Computed values

tetragonal TiTa2Nb2N5 [#139], neutral missing N atom (v_N) (next to 1 Nb, 4 Ta and 1 Ti), vs. pure elements, 50 atoms/cell; PET-OMAD-S (machine-learned potential); formation energy 0.95 eV
monoclinic As2Te3 (arsenic(III) telluride) [#12], neutral missing Te atom (v_Te) (site 2 of 3), 30-atom cell, As-rich growth conditions; r2SCAN meta-GGA (remark: doubtful: it includes the strain energy of another functional's geometry); formation energy 0.88 eV
trigonal Mo2SeTe3 [#156], neutral missing Te atom (v_Te) (site 1 of 3), vs. pure elements, 24 atoms/cell; r2SCAN+rVV10; formation energy 2.80 eV
FeSi-type ruthenium monosilicide, neutral Si on the Ru site (Si_Ru), 32-atom cell, Si-rich growth conditions; PET-OMat-S+D3(BJ) (machine-learned potential); formation energy 0.10 eV